DFT results

We ran PET-OMat-S (machine-learned potential) on Ni3Cu2Al (space group P-3m1) and found that its modulus of rigidity (Hill average) is 72.11 GPa, its polycrystalline Young's modulus (Hill) is 189.3 GPa, its elastic constant C$_{11}$ is 293.4 GPa, its elastic constant C$_{12}$ is 120.2 GPa, its elastic constant C$_{13}$ is 95.52 GPa and its elastic constant C$_{33}$ is 306.5 GPa. When Fe$_{9}$Se$_{4}$S$_{4}$ (space group I4/mmm) is calculated with SevenNet-l3i5 (machine-learned potential), the modulus of rigidity (Hill average) is 13.39 GPa, the polycrystalline Young's modulus (Hill) is 38.47 GPa, the highest Γ-point phonon frequency of the simulation cell is 393.4 cm^-1 and the ν$_{H}$ is 0.436. When Mn$_{3}$Fe$_{6}$Co$_{2}$Ni$_{4}$ (space group P$\bar{1}$) is calculated with MEAM (force field), the modulus of rigidity (Hill average) is 57.10 GPa, the polycrystalline Young's modulus (Hill) is 154.5 GPa, the highest Γ-point phonon frequency of the simulation cell is 282.0 cm^-1, the formation energy referenced to the R$\bar{3}$m phases of MnFe$_{2}$Co$_{2}$ and MnFe$_{2}$Ni$_{2}$ is -3.159 meV per atom, the ν$_{H}$ is 0.353 and the aggregate compressional wave velocity V$_{P}$ is 5.560 km s⁻¹. We ran PET-OMat-S (machine-learned potential) on Ta3NbC (space group C2/m) and found that its modulus of rigidity (Hill average) is 88.71 GPa, its polycrystalline Young's modulus (Hill) is 232.4 GPa, its ν$_{H}$ is 0.310, its aggregate compressional wave velocity V$_{P}$ is 4.868 km s⁻¹, its transverse acoustic velocity v$_{T}$ in polycrystalline form is 2.555 km s⁻¹ and its Debye characteristic temperature from elastic data is 338.8 K.